{"formula": "Zr3Ir2Sn3", "sg": "P-62m", "xc": "DFT-r2SCAN", "Ir NQCC (absolute value) [MHz]": 332, "highest ν_NQR(Ir) [MHz]": 166}